First-principles data

Ta2N (P-31m), Na migration by the vacancy mechanism, on Ta's site, paired with a vacancy of Ta / DFT (r2SCAN) / Bader charge of Na (in the lowest state): 0.78 e / magnetic moment of Na (in the lowest state): 0 μB / relaxation volume (in the lowest state): -3.2 Å³ / shortest Na-N distance (in the lowest state): 2.22 Å
single Na adatom on free-standing pristine graphene under 4% biaxial tensile strain, relaxed adsorption geometry / r2SCAN+rVV10 / Bader charge of Na: 0.92 e / shortest Na-C distance: 2.64 Å
Na on Zr's site in amorphous Cu50Zr50, mean over sites / DFT (r2SCAN) (remark: a learned potential made the glass) / Bader charge of Na: 0.73 e / Bader volume of Na: 7.9 Å³ / magnetic moment of Na: 0 μB / distance from Na to its nearest atom: 2.72 Å
Na atom inserted into amorphous Ni50Ta50, relaxed from the largest voids, site-averaged / DFT (r2SCAN) (remark: a learned potential made the glass) / Bader charge of Na (at rest): 0.71 e / Bader volume of Na (at rest): 6.7 Å³ / magnetic moment of Na (at rest): 0 μB / distance from Na to its nearest atom (at rest): 2.46 Å
Ir1 O2 (P42/mnm, no. 136), Na diffusing interstitially / DFT (r2SCAN) / Bader charge of Na (in the lowest state): 0.83 e / magnetic moment of Na (in the lowest state): 0 μB / relaxation volume (in the lowest state): 7.8 Å³ / shortest Na-O distance (in the lowest state): 1.99 Å / shortest Na-Ir distance (in the lowest state): 2.40 Å
MoP (P-6m2), Na migration by the vacancy mechanism, on Mo's site, paired with a vacancy of Mo / DFT (r2SCAN) (remark: a structure wasn't relaxed in its final electronic state) / Bader charge of Na (at the transition state): 0.79 e / magnetic moment of Na (at the transition state): 0 μB / relaxation volume (at the transition state): 11.2 Å³ / shortest Na-P distance (at the transition state): 2.53 Å / shortest Na-Mo distance (at the transition state): 3.14 Å
Mo3Al (Pm-3n), Na on Mo's site / DFT (r2SCAN) / Bader charge of Na: 0.72 e / magnetic moment of Na: 0 μB / relaxation volume: 4.3 Å³ / shortest Na-Mo distance: 2.55 Å / shortest Na-Al distance: 2.76 Å